{"compound": "aqueous complexation of [Al(H2O)6]³⁺ with the dianion C8H4O4²⁻ yielding [Al(C8H4O4)(H2O)4]⁺ plus 2 H2O", "system": "ligand, in any protonation state: phthalate", "method": "PBE0-D3(BJ)/SMD//B3LYP-D4 with no outer waters", "remark": "the same calculation in ωB97M-V/SMD missed its lab check; the method's mean absolute error on like measurements is 10.0 log units", "log10 of the complex formation constant at 25 °C": 21.8}
{"compound": "β-Si3N4(0001) with 6.0 F and 6.0 NH per nm²", "system": "etch step (*N)2(*NH)SiF + HCl(g) → (*N)(*NH)SiClF + *NH (HCl breaking the Si-N back bond (to *N)), 1.50 nm² cell", "method": "rev-vdW-DF2//r²SCAN+rVV10", "remark": "r2SCAN+rVV10 missed its lab check on barriers; a higher saddle may lie on the way; the saddle covers only a later part of the step", "activation barrier relative to the adsorbed reactants [eV]": 1.66, "barrier height relative to the separated reactants [eV]": 1.43, "overall forward barrier (maximum energy rise between any two states in reaction order) [eV]": 1.66}
{"compound": "ordered AlSb0.75As0.25", "space_group": "P-43m, cubic", "system": "antimony-site selenium (Se_Sb), ordered alloy", "method": "HSE06 + a hydrogenic model with r²SCAN's band mass", "remark": "spin-orbit coupling matters here, and is left out; this method missed its lab check", "(1+/0) donor level above the valence band [eV]": 1.40, "(1+/0) donor level below the conduction band [eV]": 0.02}
{"compound": "aqueous-phase hydrolysis of the Si-O linkage by water in the Si(OH)F2-OSiH3 cluster representing SiO2", "system": "+6 explicit H2O, pure H2O, associative", "method": "PBE0-D3(BJ)/SMD//B3LYP-D4", "remark": "this method missed its lab check", "activation free energy at 25 °C (largest rise from the reactants or any earlier minimum) [kJ mol⁻¹]": 31.6, "log10 of the per-bond transition state theory rate in s⁻¹ at 25 °C in pure H2O": 7.3}
{"compound": "hexagonal lanthanum(III) oxide", "system": "lanthanum-site chromium (Cr_La), μ_tot(q = -1) = 4 μB, μ_tot(q = -2) = 5 μB, q = -1 in a metastable atomic configuration", "method": "HISS + one-dimensional multiphonon theory with HSE06 coupling", "remark": "one charge is never the lowest (negative U); the spin is unsure; such values missed their lab check badly, and real capture can be far faster", "σn (direct multiphonon, 300 K, q = -1) [cm²]": 4.3e-16}
{"compound": "gas-phase dissociative ionization e⁻ + La(OH)(OiPr)2 → La(OiPr)2 + OH⁺ + 2 e⁻", "method": "B2GP-PLYP-D3(BJ)//ωB97X-D3(BJ)", "remark": "not checked against measurements", "thermodynamic energy threshold E_thr at 0 K [eV]": 17.99}
{"compound": "amorphous HfO2 with a surface OH density of 6.7 nm⁻²", "system": "surface Hf atom (bonded to 6 O, and to O of the adsorbate; 3.3 Å below the adsorbate-free surface's top heavy atom) beside intact adsorbed Co(CO)3(NO), adsorbate coverage of 0.84 per nm²", "method": "r²SCAN ΔSCF on r²SCAN+rVV10 geometries", "remark": "its lab check passed, but had no case like this; one small patch, and a learned potential made the glass; less sure for a transition metal in a compound", "initial-state contribution to the Hf 4f7/2 core-level shift relative to the substrate peak [eV]": 0.21}
{"compound": "zincite (zinc(II) oxide)", "system": "zinc-site osmium (Os_Zn), μ_tot(q = +2) = 2 μB, μ_tot(q = +1) = 3 μB, q = +2 in a metastable atomic configuration", "method": "DD-r²SCAN", "remark": "a lower electronic state was found; the spin is unsure; such values missed their lab check", "energy released on relaxing charge state +2 from the equilibrium geometry of charge state +1 to its own [eV]": 1.22, "S (q = +2, from the q = +1 geometry)": 51, "effective vibrational quantum ħΩ at charge +2 along the generalized coordinate Q between charge states +2 and +1 [meV]": 21, "effective vibrational quantum ħΩ at charge +1 along the generalized coordinate Q between charge states +2 and +1 [meV]": 23, "photoluminescence linewidth at 0 K for recombination of a valence-band hole with the defect in charge state +1 [eV]": 0.40}
{"compound": "reaction Cu(acac)* → Cu* + acac* on Al/Cu-terminated θ-CuAl2(101)", "system": "acac: acetylacetonate", "method": "r²SCAN+rVV10//rev-vdW-DF2", "remark": "this method puts whole depositions too far uphill", "reaction energy with each species adsorbed separately [eV]": -0.20}
{"compound": "α-cristobalite SiO2(101) surface with a single-silanol density of 4.9 nm⁻²", "system": "reaction O-InCl2* + Sb(SiMe3)3 → O-InCl(Sb(SiMe3)2)* + SiMe3Cl (ligand swap with a co-reactant; following O-H* + InCl3 → O-InCl2* + HCl; the grafted In is bonded to one O and one OH of the surface), A = 1.63 nm² per surface cell", "method": "r²SCAN+rVV10", "In-Sb bond length of the newly formed bond in the product [Å]": 2.72}
{"compound": "2-atom Mg nanocluster on the Si(100)-(2×1) surface whose dimer atoms are each terminated by one H", "system": "lowest-energy isomer identified, without surface reaction", "method": "DFT-PBEsol", "remark": "the same calculation in r2SCAN+rVV10 missed its lab check", "ΔE per atom relative to bulk metal [eV]": 1.06, "average energy per atom needed to remove all atoms of the cluster from the surface to vacuum as free atoms [eV]": 0.66}
{"compound": "a-InGaO (In:Ga = 1:2)", "system": "O atom (bonded to 2 In and 1 Ga; 3.89 Å from the defect) at an O vacancy with two H 3.5 and 4.1 Å away (charge 0; as two H on metals; the missing O was bonded to 1 In and 2 Ga; the metals nearest to the vacant site are Ga at 2.0 Å, In at 2.0 Å, Ga at 2.3 Å, In at 3.0 Å and In at 3.5 Å)", "method": "DFT (r2SCAN)", "remark": "not checked against measurements; a learned potential made the glass; with the core hole its sign may differ", "initial-state O 1s core-level shift (CLS) from the mean O binding energy in the defect-free film [eV]": -0.20, "initial-state oxygen 1s core-electron binding energy minus that of the same atom without the defect [eV]": 0.00}
{"compound": "the reaction Sc(acac)3* → Sc(CH3C(O)CHC(CH2)O)(acac)2* + H* on Al/Sc-terminated Al3Sc(111) precovered with 6.9 H per nm²", "system": "2.03 nm² cell, acac: acetylacetonate", "method": "harmonic transition-state theory on RPBE//rev-vdW-DF2", "remark": "the search may have missed a lower arrangement of the layer; may be too fast, as any rise to the separated fragments isn't counted; the reactant is unbound in this method, so this means little", "decadic logarithm of the forward rate coefficient in s⁻¹ at 200 °C": -2.9, "decadic logarithm of the forward rate coefficient in s⁻¹ at 300 °C": -0.4, "decadic logarithm of the forward rate coefficient in s⁻¹ at 400 °C": 1.4}
{"compound": "Ti", "space_group": "P63/mmc", "system": "free-standing 3.01 nm thick (0001) film, 13 atomic layers", "method": "RPBE on rescaled r²SCAN geometries", "remark": "functionals differ widely on its moments", "max. site magnetic moment [Bohr magnetons]": 0.71, "lowest signed atom-resolved magnetic moment (positive along the largest moment) [Bohr magnetons]": -0.14, "net magnetic moment per 13-atom cell (sum of atomic moments) [Bohr magnetons]": 1.18}
{"compound": "distorted form of the adsorbate-free c-TaN(100) surface", "system": "C atom (in C12H30N4W; bonded to 3 H and C; one of 6 alike) of reacted W(NtBu)2(NMe2)2 (split into C10H24N3W (on N and Ta) and C2H6N (on Ta)), adsorbate coverage of 0.65 per nm²", "method": "r²SCAN ΔSCF on r²SCAN+rVV10 geometries", "remark": "its lab check passed, but had no case like this; the thin slab distorts; the surface is metastable, as it has a lower form; the slab is probably too thin, so it may be 0.4 eV off; other products may be lower; the hole is probably overscreened in this small cell", "C 1s core-level binding energy relative to EF (calibrated against one experimental peak) [eV]": 285.49}
{"compound": "product complex (PC) for the ligand exchange GeCl4(g) + In(CH3)3(g) → GeCl3CH3(g) + In(CH3)2Cl(g)", "system": "singlet state", "method": "ωB97X-D3(BJ)", "entropy relative to the separated reactants at 298 K and 1 bar [J/(mol K)]": -149.2, "length of the additional Cl-In bond between the two reactants [Å]": 2.86, "Mayer bond order of the additional Cl–In bond between the two reactants": 0.21, "sum of Hirshfeld charges on the atoms of the first reactant [e]": -0.20}
{"compound": "hafnium orthosilicate (HfSiO4)", "space_group": "I41/amd, tetragonal", "system": "hafnium-site antimony (Sb_Hf), charge 0, spin 1/2, about D2d symmetry, nucleus: O with 1 Si at 1.62 Å and 2 Hf at 2.11 to 2.27 Å, 4.54 Å from the atom with the most spin, mean of 4 alike", "method": "r²SCAN on HSE06 geometries", "remark": "this charge is never the stable one; the sign means little, as η is near 1", "¹⁷O quadrupolar coupling constant CQ [MHz]": -2.70}
{"compound": "wurtzite AlN", "space_group": "P63mc", "system": "Ti on Al's site next to Y on Al's site, charge -1, spin 1, about Cs symmetry, nucleus: Ti with 5 N at 2.04 to 2.69 Å, part of the defect and with the most spin", "method": "hybrid DFT (HSE06)", "remark": "not checked against measurements", "⁴⁷Ti quadrupolar coupling constant [MHz]": 9.16, "ηQ": 0.04}
{"compound": "the reaction Cu(dmap)2* → Cu(dmap)* + dmap* on Al/Cu-terminated η2-CuAl(001) (axes b < c < a)", "system": "dmap: 1-dimethylamino-2-propoxide", "method": "harmonic transition-state theory on RPBE//rev-vdW-DF2", "remark": "the saddle has no imaginary mode on a rigid slab; it probably has a faster way to split", "decadic logarithm of the forward rate coefficient in s⁻¹ at 200 °C": 13.0, "decadic logarithm of the forward rate coefficient in s⁻¹ at 300 °C": 13.1, "decadic logarithm of the forward rate coefficient in s⁻¹ at 400 °C": 13.1, "log10 kb (s⁻¹ per site, unit coverages) at 300 °C": 3.6, "common logarithm of the reaction probability per molecule striking the surface from the gas at 300 °C": 0.0}
{"compound": "antipolar Pbca ZrO2 (210) slab in vacuum (8 cation layers)", "system": "indices for (a, b, c) = (10.1, 5.3, 5.1) Å, 3 H2O(ads) per 74 Å² on each side", "method": "one-shot HSE06 on r²SCAN+rVV10 orbitals and geometries", "remark": "not checked against measurements; sensitive to the arrangement of H", "IE shift vs. bare film (from bulk Ev, avg. of both faces) [eV]": 0.35}
{"compound": "fluorinated monoclinic ZrO2(-111), with 18.0 F per nm²", "system": "reaction Zr(NH3)* + 4 F* → Zr vacancy + ZrF4(NH3)(g) at a top Zr atom (originally bonded to 6 F; already out on the surface, 6.4 Å from its lattice site), in a rebuilt form of the surface, 1.33 nm² cell", "method": "rev-vdW-DF2//r²SCAN+rVV10", "remark": "not checked against measurements; includes a rearrangement of the surface; the surface has many rebuilt forms, and lower ones may exist; the surface is metastable, as it has a lower form", "etch product desorption energy [eV]": 2.13}
{"compound": "defect complex of C_O and H near the interface of amorphous Al2O3 on amorphous InGaZnO4", "system": "1.2 Å deep in a-InGaZnO4, measured from interface 1", "method": "DFT (r2SCAN)", "remark": "one site in one model; includes a wider rearrangement of the stack; an unsure charge correction; its depth differs with its charge; the passivant doesn't stay bonded at the defect; not checked against measurements", "hydrogen binding energy (positive when bound, relative to the free atom) for a charge-conserving reaction at q = +6 [eV]": 1.77, "Eb(H) at EF = EV of a-InGaZnO4 (vs. free H atom, Eb > 0 means bound) [eV]": 4.12, "H binding energy with EF at midgap of a-InGaZnO4 (free-atom reference, positive = bound) [eV]": 3.36, "energy required to remove the H atom to a free atom, with the Fermi level at the CBM of amorphous InGaZnO4 [eV]": 3.32}
{"compound": "amorphous In-Ga-Zn oxide (In:Ga:Zn = 3:1:1)", "system": "O atom (bonded to 4 In; 3.17 Å from the defect) at an O vacancy (charge +2; the missing O was bonded to 2 In and 1 Ga; nearest metals Ga at 2.1 Å, In at 2.2 Å, In at 2.3 Å, In at 3.2 Å and Zn at 3.3 Å)", "method": "LAK on r²SCAN geometries", "remark": "such values missed their lab check; a learned potential made the glass; includes a lasting rearrangement of the glass", "¹⁷O QCC (C_Q) [MHz]": 1.35}
{"compound": "hexagonal indium(III) nitride", "system": "nitrogen-site arsenic (As_N), neutral defects at 1e20 cm⁻³", "method": "PBEsol (partly with r²SCAN force constants) + T-matrix and Boltzmann transport", "remark": "the same calculation in r2SCAN missed its lab check; the host's gap nearly or wholly closes in this functional", "κL (⊥ c, 300 K) [W/(m K)]": 51.8, "κL ∥ c at 300 K [W/(m K)]": 56.0}
{"compound": "beta-Ga2O3", "space_group": "C2/m", "system": "S on O's site, on the O site with 3 Ga neighbours at a mean 1.91 Å, net spin 0 μB at charge +2 and 1 μB at charge +1", "method": "hybrid DFT (HSE06)", "remark": "a lower electronic state was found; one charge is never the lowest (negative U); one vibration describes it poorly; from an extrapolated curve; such values missed their lab check", "S (q = +1, from the q = +2 geometry)": 73}
{"compound": "niobium diboride (NbB2)", "space_group": "P6/mmm, hexagonal", "system": "diffusion of interstitial indium", "method": "RPBE on r²SCAN geometries", "remark": "not checked against measurements", "migration barrier within the (001) plane [eV]": 2.35, "upper bound on the barrier to 3D long-range migration, Em [eV]": 4.55, "solution energy at the highest saddle point, relative to bulk In [eV]": 14.38, "ΔE (true interstitial − most stable form, on a host atom's site) [eV]": 1.74, "activation energy for migration as a true interstitial, with no stop on a host atom's site [eV]": 2.80}
{"compound": "unmodified rhodium (111)", "system": "ordered monolayer of the phosphonic acid C10H6F17O3P (R-PO(OH)2 → RPO3H* + ½ H2, R = 1H,1H,2H,2H-perfluorodecyl), 1-molecule cell, 2.3 molecules/nm²", "method": "optB88-vdW on rev-vdW-DF2 geometries", "remark": "this kind of calculation missed its lab check; such changes were mostly too negative; noisy by about 0.05 eV", "WF shift vs. uncoated substrate [eV]": -0.50}
{"compound": "bilayer of GaSe-type GaInS2 (S-In-Ga-S from the bottom) on SnS2 sliding from AbC AccA to AbC BaaB stacking", "system": "sites labeled bottom to top, uppercase for anions and lowercase for cations, strained to the same lattice parameter", "method": "rev-vdW-DF2", "remark": "not checked against measurements; this method probably binds layers somewhat too strongly", "interlayer binding energy (in AbC AccA stacking) [meV/Å²]": 16.54, "energy barrier to sliding out of AbC AccA stacking [meV per unit cell]": 19.40, "ΔE_slide/A out of AbC AccA stacking [meV/Å^2]": 1.632, "ΔE_slide out of AbC BaaB stacking [meV per unit cell]": 12.07}
{"compound": "one N atom on freestanding graphene with a 21.8° 5-7 tilt boundary", "method": "HSE06-D3(BJ) on r²SCAN+rVV10 geometries", "remark": "r2SCAN+rVV10 missed the one such barrier measured; bonds of the sheet break open; only between two bound sites, not for getting free; leaving the opening costs more; partly strain, at r2SCAN+rVV10's lattice constant", "barrier height for translocation through the sheet starting from where it lands [eV]": 0.97}
{"compound": "N on O's site near the interface of amorphous HfO2 on amorphous InGaZn4O7", "system": "2.8 Å into the amorphous HfO2 from interface 2, at a site bonded to 3 Hf + 1 Zn", "method": "TASK", "remark": "one site in one model; includes a wider rearrangement of the stack; not converged with the cell's size; the same calculation in HSE06 missed its lab check", "trap energy ET − EV for the +5/+2 transition, with respect to the a-InGaZn4O7 valence band [eV]": 0.90, "trap energy ET − EV for the +2/+1 transition, with respect to the a-InGaZn4O7 valence band [eV]": 1.02, "trap energy ET − EV for the +1/-1 transition, with respect to the a-InGaZn4O7 valence band [eV]": 1.12}
{"compound": "initially bare Nb(110), after adsorbing 3.3 N per nm²", "system": "0.92 nm² cell", "method": "r²SCAN+rVV10", "remark": "this method missed its lab check on level shifts", "work function [eV]": 4.39, "ΔΦ relative to the unmodified surface [eV]": -0.30}
{"compound": "bare HfN(100) following fluorine adsorption, 14.7 × 10¹⁴ cm⁻² F added", "system": "surface area of 0.81 nm² per cell", "method": "r²SCAN+rVV10", "remark": "a rebuilt layer, which a real surface needn't reach; from a provisional projection; r2SCAN+rVV10's magnetism here may be an artefact", "average ICOHP per intact Hf–N backbond prior to modification, for raised surface Hf coordinated to 6 added F [eV]": -3.99, "mean ICOHP of unbroken Hf–N backbonds after surface modification (lifted surface Hf bound to 6 added F) [eV]": -2.15}